Simulation summary

## monoclinic BeCuSeTe in Cc
rSCAN results
density of states N(E) averaged over approximately EF ± 0.4 eV: 0.543 states/eV per atom
Be2SeTe–Cu2SeTe mixing energy (I-42d endmembers as reference): 45.63 meV atom⁻¹

## tetragonal RuCo2CuAl4 in P4/mmm
BEEF-vdW results
density of states N(E) averaged over approximately EF ± 0.4 eV: 0.376 states/eV per atom

## Au in Fm-3m, Y substituting for Au, 1 in 27
r2SCAN+rVV10 results
density of states N(E) averaged over approximately EF ± 0.4 eV: 0.311 states/eV per atom

## monoclinic Ta4NbN5 in Cm, vanadium substituting for tantalum (site 3 of 4), 1 in 12
HSEsol results
density of states N(E) averaged over approximately EF ± 0.4 eV: 0.031 states/eV per atom